LDA gives cubic Cs$_{3}$TaS$_{4}$ in I$\bar{4}$3m, No. 217 (remark: without LO-TO splitting) a top zone-centre optical mode of 429 cm-1.
PET-OMat-S (machine-learned potential) predicts that monoclinic ScBrI$_{2}$ in P2$_{1}$/m, No. 11 (remark: doubtful: it relaxed to a cell whose proportions differ from the given one's by over 8%) has a modulus of rigidity (Hill average) of 2.72 GPa, a Hill-averaged Young's modulus of 6.78 GPa, a Poisson's ratio (Voigt–Reuss–Hill average) of 0.247, a longitudinal sound speed in the polycrystalline material of 1.592 km s⁻¹, an isotropic aggregate V$_{S}$ of 0.923 km s⁻¹ and a Debye temperature from elastic constants of 83.19 K.
r2SCAN gives InGa2Al2P5 in Imm2 (remark: doubtful) a CBM effective mass of 0.36 mₑ.
BLYP gives tetragonal CaPtAu$_{2}$ in P4/mmm, No. 123 a bulk resistivity × MFP, basal plane of 17.21 10⁻¹⁶ Ω m² and a ρλ figure of merit for c-axis transport of 24.88 10⁻¹⁶ Ω m².
GW (G0W0 from PBEsol) gives orthorhombic AgHS in Aem2, No. 39 (-0.75% biaxial strain in the (100) plane) a calculated min. direct gap of 3.660 eV.
vdW-DF-cx gives monoclinic CdCu$_{2}$SnTe$_{3}$Se in Cm, No. 8 a density of states within about 0.2 eV of the Fermi energy of 0.079 states/eV per atom.
HSE06 predicts that monoclinic ordered Sc$_{0.5}$Al$_{0.5}$N in C2/m, No. 12 has a cell volume per atom of 11 Å^3/atom.
PET-OMat-S (machine-learned potential) predicts that tetragonal CuHf$_{2}$As$_{3}$ in P$\bar{4}$m2, No. 115 has a cell volume per atom of 18 Å^3/atom.